Within DFT (PBEsol), tetragonal TiNbPt6 (space group P4/mmm) is found to have a density of states within about 0.4 eV of the Fermi level of 1.057 states/eV per atom. Within HSE06 hybrid DFT, the tetragonal Ca5Pd4Ag (101) surface (space group P4/mmm) (film 10.3 angstroms in thickness) is found to have a work function of 3.3 eV. the monoclinic Mg2La3In4 (010) surface (space group C2/m) (film 5.0 angstroms in thickness) was studied in DFT (PBEsol), where its density of states within about 0.2 eV of the Fermi level equals 0.981 states/eV per atom. Within HSE06 hybrid DFT, the monoclinic Mg2Cd3Te5 (100) surface (space group C2) (film 20.4 angstroms in thickness) is found to have an ionization potential of 5.8 eV. orthorhombic SrNiGe2 (space group Cmmm) was studied in HSEsol, where its density of states within about 0.2 eV of the Fermi level equals 0.366 states/eV per atom. Within r2SCAN meta-GGA, orthorhombic TaMo7W (space group Imm2) is found to have a mean distance from Mo to its 8 nearest neighbours of 2.743 Å. the rhombohedral Ge5SSe3Te (11-20) surface (space group R3m) (film 7.9 angstroms in thickness) was studied in BLYP, where its calculated smallest direct gap equals 1.026 eV. monoclinic hafnium oxide (HfO2) (space group C2/m) was studied in r2SCAN meta-GGA, where its shortest distance between two atoms equals 2.028 Å. Within r2SCAN meta-GGA, the tetragonal Ba5Sr4 (100) surface (space group I4/mmm) (film 14.3 angstroms in thickness) is found to have a surface energy of 0.3 J/m². Within DFT (PBEsol), tetragonal CaPt2Ga2 (space group P4/nmm) (remark: without LO-TO splitting) is found to have a top optical phonon of 247 cm⁻¹. A sheet of VPtSe3Te was studied in SCAN+rVV10 (remark: doubtful: the average over energy may be far from the value at the Fermi level itself, and can even change the other way), where its density of states within about 0.4 eV of the Fermi level equals 0.153 states/eV per atom and its spin polarisation near the Fermi level equals 37.27 %. Within r2SCAN meta-GGA, a Gd(La) center in fergusonite lanthanum niobate (1 out of 4) (remark: doubtful: it includes the strain energy of another functional's geometry) is found to have a substitution energy of 0.3 eV. A Cu(Zn) center in tetragonal AgZn2Ga (space group P4/mmm) (1 out of 16) was studied in BEEF-vdW (remark: doubtful: the k-mesh, or the interpolation on it, may be too coarse), where its density of states within about 0.4 eV of the Fermi level equals 0.262 states/eV per atom. the orthorhombic NbW3Mo (010) surface (space group Fmm2) (film 9.0 angstroms in thickness) was studied in r2SCAN meta-GGA, where its density of states within about 0.2 eV of the Fermi level equals 0.750 states/eV per atom. Within HISS, a neutral Si interstitial in Sn2GeSi5 (space group P3m1) (64-atom cell) is found to have a calculated gap between filled and empty levels of 0.018 eV. Within DFT-LDA, a Cu(Ru) center (site 2 of 3) in monoclinic Ru5Rh2Al7 (space group P2/m) (1 out of 10) is found to have a density of states within about 0.4 eV of the Fermi level of 0.529 states/eV per atom. A Mg(Ca) center in tetragonal CaRuO4 (space group I41/amd) (1 out of 6) was studied in HSEsol, where its calculated widest gap near the Fermi level equals 2.232 eV, its calculated gap between filled and empty levels equals 2.232 eV, its net spin moment of the cell equals 0.000 μB and its largest spin moment on one atom equals 0.913 μB. YbAsO4 (space group I41/amd) was studied in r2SCAN meta-GGA, where its shear modulus (Hill average) equals 71.09 GPa, its Young's modulus (Hill average) equals 185.5 GPa, its elastic constant C11 equals 280.5 GPa, its elastic constant C12 equals 52.06 GPa, its elastic constant C13 equals 107.3 GPa and its elastic constant C33 equals 359.6 GPa. A V(Ge) (q = 0) center (site 5 of 5) in monoclinic Si6CGe5 (space group Pm) (24-atom supercell) was studied in DFT (PBEsol), where its density of states within about 0.4 eV of the Fermi level equals 0.225 states/eV per atom. A P(Pb) center (3-fold site) in tetragonal red lead (Pb3O4) (space group P42/mbc) (1 out of 12) was studied in r2SCAN+rVV10 (remark: doubtful), where its calculated widest gap near the Fermi level equals 0.534 eV. In experiments on undoped Pb3O4 (red lead, P42/mbc), the band gap is 2.14 eV. Co2Ni3Cu (space group P-3m1) was studied in MACE-MPA-0 (machine-learned potential), where its shear modulus (Hill average) equals 90.59 GPa, its Young's modulus (Hill average) equals 233.9 GPa, its elastic constant C11 equals 331.4 GPa, its elastic constant C12 equals 129.4 GPa, its elastic constant C13 equals 101.5 GPa and its elastic constant C33 equals 350.6 GPa. A Te(Se) (q = 0) center in a sheet of ZrSeTe (48-atom supercell) was studied in HSE06 hybrid DFT, where its calculated widest gap near the Fermi level equals 0.386 eV and its calculated gap between filled and empty levels equals 0.386 eV. tetragonal Rb2TiBr2Cl4 (space group I4/mmm) was studied in r2SCAN meta-GGA, where its volume equals 29 Å³ per atom. Within r2SCAN meta-GGA, As substituting for In in D019 Ti3In (space group P63/mmc) (25% As) is found to have a lattice constant a of 5.835 Å, a lattice constant c of 4.724 Å, a mean distance from the doped site to its 12 nearest neighbours of 2.879 Å and a change in volume per atom of -3.295 %.